First-principles data

single Pb adatom on Cl-terminated Si(111) (one Cl per surface Si atom)
functional: transition-state theory on rev-vdW-DF2 with r²SCAN+rVV10's prefactor
remark: the same calculation in r2SCAN+rVV10 missed its lab check on barriers
jump rate per path along the easiest diffusion direction at 25 °C: 5.5e+06 s⁻¹
jump rate per path along the easiest diffusion direction at 100 °C: 7.6e+07 s⁻¹
jump rate per path along the easiest diffusion direction at 250 °C: 1.5e+09 s⁻¹
jump rate per path along the easiest diffusion direction at 400 °C: 7.8e+09 s⁻¹

adsorbed H$_{2}$O on Rh(111) (cyclopentadienyl precoverage 1.9 nm⁻²), cell cross-section 1.57 nm^2
functional: rev-vdW-DF2
longest oxygen-hydrogen bond length in the adsorbate: 0.99 Å

initially clean Cu(111) with 9.1 O atoms added per nm², recoil ejection of O from the surface, O bonded to 4 Cu atoms of the slab and 1.45 Å lower than the highest atom, initial velocity along the outward normal, 0.66 nm² supercell, T = 0 K
functional: r2SCAN
remark: this method missed its lab check on differences between elements' cohesive energies
E$_{removal}$ (neutral O to infinite separation, unrelaxed): 5.97 eV

Zn-doped AlSb (F-43m, 2.7×10²⁰ cm⁻³, 1.56% of Al sites substituted), periodically arranged neutral impurities, cell dimensions from r2SCAN+rVV10 for the undoped crystal, no spin-orbit interaction
functional: TASK on r²SCAN geometries
remark: the same calculation in HSE06 missed its lab check
optical effective mass of the undoped host at the same hole concentration in the rigid-band approximation: 0.394 m_0
rigid-band unscreened plasma energy of the pristine host at equal hole density: 0.967 eV

p(2×2) asymmetric-dimer reconstruction of clean Ge(100), surface Ge atom (bonded to H and 3 Ge; 0.4 Å below the adsorbate-free surface's top heavy atom) beside the adsorbed product of the step N2H4 → NHNH2* + H* (N2H4 dissociates at a bond to H), coverage 0.78 × 10¹⁴ cm⁻²
functional: r²SCAN on r²SCAN+rVV10 geometries
remark: the product may have lower forms
Ge Bader charge (ground state): 0.24 e
Q$_{Bader}$ of Ge (final state, incl. core-hole charge): -0.02 e

Ta_4 cluster on the clean ZrN(100) surface, no chemical reaction with the support
functional: PBEsol
remark: the same calculation in r2SCAN+rVV10 missed its lab check; the program warned about an electronic state
heaped or upright minus flat-lying energy difference: 3.21 eV

clean Ru(0001), band of the symmetric Ru-O stretch of O bonded to three Ru (the lower in wavenumber of 2 such; one mode per cell) at the reacting site after the step RuO4 → RuO3* + O*, supercell cross-section 1.0 nm²
functional: r²SCAN+rVV10
remark: not checked against measurements; the product may have lower forms
surface-normal component of the infrared intensity per cell: 1.6 km/mol

β-Si3N4 (P63/m), Si on N's site next to Ti on Si's site, charge +2, spin 3/2, on the N site with 3 Si at a mean 1.74 Å, about Cs symmetry, nucleus: Si with 3 N at 1.73 to 1.76 Å, 2.56 Å from the atom with the most spin, mean of 2 alike
functional: PBEsol on HSE06 geometries
remark: the ground state is unsure; the isotropic part lacks core polarization
isotropic hyperfine constant a(²⁹Si): -53.3 MHz
axial component b of the ²⁹Si hyperfine tensor (A∥ = a + 2b): -5.10 MHz

hydroxylated monoclinic ZrO2(-111), with 4.5 bridging OH per nm², surface Zr atom (bonded to 6 O, and to O of the adsorbate; 1.8 Å below the adsorbate-free surface's top heavy atom) beside the adsorbed product of the step O-Zr(C5H5)(NMe2)2* + O3 → O-Zr(C5H5)(NMe2)(NMeCH2-OOOH)* (earlier: ZrCp(NMe2)3 binds at O-H and loses NMe2 as HNMe2), coverage 0.75 per nm²
functional: HSE06 ΔSCF on r²SCAN+rVV10 geometries
remark: its lab check passed, but had no case like this; the product may have lower forms; less sure for a transition metal in a compound
ΔBE(Zr 3d5/2) vs. the substrate peak: 0.27 eV

anatase TiO$_{2}$(001) hydroxylated to 4.7 terminal OH groups/nm², surface Ti atom (bonded to 5 O, and to I of the adsorbate; 1.5 Å below the adsorbate-free surface's top heavy atom) beside reacted SiH2I2 (split into H2ISi (on O) and I (on Ti)), coverage 0.78 × 10¹⁴ cm⁻²
functional: r²SCAN on r²SCAN+rVV10 geometries
remark: the real surface's full reconstruction is left out; other products may be lower
Ti Bader charge (ground state): 2.25 e
Q$_{Bader}$ of Ti (final state, incl. core-hole charge): 2.00 e

gaseous YH(NEtMe)2, name: bis(ethylmethylamido)hydridoyttrium
functional: ωB97X-D3(BJ)
q$_{Hirshfeld}$(Y): 0.74 e
q$_{Hirshfeld}$(terminal H on central Y): -0.28 e
least positive Hirshfeld charge on one ethylmethylamido ligand: -0.24 e
most positive Hirshfeld charge on one ethylmethylamido ligand: -0.22 e

cubic ZnS (F-43m) with a 3.12% Br fraction on the S sublattice (8.0×10²⁰ cm⁻³), regularly spaced neutral dopants, constrained to the pristine r2SCAN cell, no SO coupling
functional: LAK on r²SCAN geometries
remark: the same calculation in HSE06 missed its lab check; the sampled k-points may miss some valleys
blue shift of the absorption edge of the undoped host at the same electron concentration in jellium: 1.039 eV
optical mass of the pristine host at the same free-electron density with compensating jellium: 0.462 m_0
intraband plasma frequency of the pure host at equal electron doping with a homogeneous neutralizing background: 1.54 eV

cyclo[C(CH)CCCHCH(O)](ads) on Ir(100)
functional: rev-vdW-DF2
nearest-neighbour C_ads–Ir_surf distance: 2.02 Å
nearest-neighbour O_ads–Ir_surf distance: 2.17 Å
longest intra-adsorbate C-C bond length: 1.57 Å
length of the C–O bond in the adsorbed state: 1.48 Å

SiO$_{2}$ (amorphous, Si-CH$_{3}$ coverage 4.1 nm⁻²), O atom (in a molecule with no bond to the surface; bonded to C and Hf) of intact adsorbed Hf(MeCp)2Me(OMe), coverage 0.69 × 10¹⁴ cm⁻²
functional: HSE06 ΔSCF on r²SCAN+rVV10 geometries
remark: not checked against measurements; one small patch, and a learned potential made the glass
core-level O 1s binding-energy shift (relative to O bonded to C and Hf in gaseous Hf(MeCp)2Me(OMe)): -0.94 eV

In4AsP3 (P-43m), interstitial Pd, an ordered alloy
functional: HSE06
remark: a lower state may be missing; less sure for a partly filled d or f shell; this method missed its lab check
E(+/0) - E$_{VBM}$: 0.13 eV
E$_{CBM}$ - E(+/0): 1.01 eV

Ge-doped AlAs (F-43m, 6.8×10²⁰ cm⁻³, 3.12% of As sites substituted), regularly spaced neutral dopants, constrained to the pristine r2SCAN cell, no SO coupling
functional: r2SCAN
remark: not checked against measurements
dopant-induced energy shift of the lowest-lying state split from the valence-band edge: -0.379 eV
spectral weight (SW) of the lowest of the levels split from the top of the valence band: 19 %
change in energy with doping of the next-to-lowest level arising from valence band edge splitting: 0.186 eV
weight of the second-lowest split VBM level in the spectral function: 81 %

the aqueous cleavage of the Ge-O bond of Ge(OH)-OGeOH (a cluster model of GeO) by H2O2 (keeping its O-O bond), 3 further explicit waters, etchant at 1 mol/L, associative path
functional: PBE0-D3(BJ)/SMD//B3LYP-D4
remark: this method missed its lab check; the change with temperature is unreliable
base-10 logarithm of the per-bond Eyring rate in s⁻¹ at 80 °C and an etchant concentration of 1 mol L⁻¹: 6.9

short-circuited Au(001)/KNbO$_{3}$(001)/Au(001) capacitor with a tetragonal P4mm film, thickness 16 cation planes, NbO$_{2}$ at the lower interface and KO at the upper, fcc Au at the film's in-plane lattice constant, abrupt interfaces, one domain, P↑ pointing at the top interface, planes counted from the bottom, the interface P points away from
functional: r²SCAN+rVV10
remark: not checked against measurements
out-of-plane polar cation–anion displacement in cation layer 1: 0.21 Å
out-of-plane polar cation–anion displacement in cation layer 2: 0.11 Å
out-of-plane polar cation–anion displacement in cation layer 3: 0.20 Å
out-of-plane polar cation–anion displacement in cation layer 4: 0.15 Å
out-of-plane polar cation–anion displacement in cation layer 5: 0.19 Å
out-of-plane polar cation–anion displacement in cation layer 6: 0.15 Å

Ge dangling bond (backed by two Ge and one Si) with N in place of the Ge near the interface of SiO2 on relaxed Si0.25Ge0.75(001), at a depth of 0.5 Å in the Si$_{0.25}$Ge$_{0.75}$ from interface 2
functional: r2SCAN
remark: one site in one model; not checked against measurements
passivation reaction energy (negative if exothermic) exchanging atoms with N2 molecules and Ge (Fermi level at mid-gap of Si0.25Ge0.75): -0.05 eV

tetragonal TiAl$_{3}$ (I4/mmm, tetragonal), argon trapped by the titanium vacancy
functional: r²SCAN+rVV10 on rescaled r²SCAN geometries
remark: not checked against measurements; the lowest interstitial has a host atom off its site, which may take a high barrier to reach; in the undisturbed crystal it would dissolve less, bind to vacancies much more strongly and perhaps move faster
common logarithm of the vacancy content per matrix atom that puts half of the Ar in Ar–vacancy complexes at 100 °C: -46.7
common logarithm of the vacancy content per matrix atom that puts half of the Ar in Ar–vacancy complexes at 400 °C: -25.9
common logarithm of the vacancy content per matrix atom that puts half of the Ar in Ar–vacancy complexes at 800 °C: -16.3

La-substituted Pbca HfO$_{2}$ (antipolar orthorhombic), La/(all cations) = 6.25%, compensating O vacancy site fraction = 1.56%, epitaxially strained to the (111) plane of the polar phase at +2% biaxial strain, in its own lowest-energy orientation, single Hf$_{30}$La$_{2}$O$_{63}$ SQS
functional: PBEsol
remark: not checked against measurements
ΔE vs. polar Pca21 film: -12.8 meV per formula unit

monoclinic HfO$_{2}$ (P2$_{1}$/c, monoclinic), $\mathrm{C_{O}}$–$\mathrm{Zr_{Hf}}$ pair, charge +3, spin 1/2, on the O site with 3 Hf at a mean 2.08 Å, about C1 symmetry, nucleus: O with 1 C at 1.38 Å, 1 Hf at 2.19 Å and 1 Zr at 2.22 Å, 1.38 Å from the atom with the most spin
functional: r²SCAN on HSE06 geometries
remark: in a test radical the isotropic part was over 25% off the all-electron value
a$_{iso}$(¹⁷O): -20.4 MHz
anisotropic part b of the ¹⁷O hyperfine interaction (A∥ = a$_{iso}$ + 2b): -17.7 MHz

tetragonal NbP (I4$_{1}$md, tetragonal), freestanding 1.09 nm thick membrane with (112) surface orientation, made, asymmetric slab of 10 atomic layers, ordered O adlayer of 3.4 atoms/nm² on the Nb-terminated top surface, T = 300 K, transport along [1$\bar{1}$0]
functional: PBEsol on rescaled r²SCAN geometries
remark: not checked against measurements; for the clean film: functionals differ widely on its moments
ballistic conductance relative to the clean film along the same crystal direction: 0.556

ZB InP, $\mathrm{Si_{In}}$–$\mathrm{Va_{P}}$ pair, charge 0, Cs symmetry, local vibrational mode: the 5th highest of 6, in a phonon gap
functional: r2SCAN
kinetic energy distribution (KED) fraction for the Si atom in the defect: 0.33
kinetic energy fraction of the mode localized on a P neighbor at 2.38 Å from the defect Si: 0.14
mode kinetic energy fraction on the top contributor of 3 nearby In atoms: 0.11
modal KE fraction (nearby In, 2nd highest value of 3): 0.07
modal KE fraction (nearby In, 3rd highest value of 3): 0.06
higher of the kinetic energy distribution (KED) fractions for the 2 phosphorus atoms 2.36 Å from the defect's silicon: 0.03